Compound  Symmetry  Case  Method  Remark  Result
Al2O3  R-3c  corundum prototype, [2-1-10] tensile test, uniaxial stress state  DFT-r2SCAN  not checked against measurements; approximate; only a few wavevectors were tested  Cauchy stress at the first lattice instability (soft-phonon type) 40.0 GPa; critical engineering tensile strain εc for the first lattice instability 13.0 %
Ir  Fm-3m  tensile axis [100], superimposed isotropic tension held at 2 GPa, remaining stresses relaxed, with the hydrostatically expanded crystal as the stress and strain reference  DFT-r2SCAN  not checked against measurements; approximate; only a few wavevectors were tested  Cauchy stress at the first lattice instability (soft-phonon type) 40.1 GPa; critical engineering tensile strain εc for the first lattice instability 10.7 %
TaN  P-6m2  structure type WC, shear plane (0001), shear direction [2-1-10], other σij = 0  DFT-r2SCAN  not checked against measurements; approximate; only a few wavevectors were tested  ideal strength (true stress, limited by elastic instability) 34.0 GPa; engineering shear strain at which the crystal first becomes unstable 16.4 %
RuAl  Pm-3m  under (110)[001] shear, all other stress components relaxed  DFT-r2SCAN  not checked against measurements; run without spin, though a magnetic state lies lower at the highest stress; approximate; only a few wavevectors were tested  Cauchy stress at the first lattice instability (soft-phonon type) 17.9 GPa; engineering shear strain at which the crystal first becomes unstable 18.3 %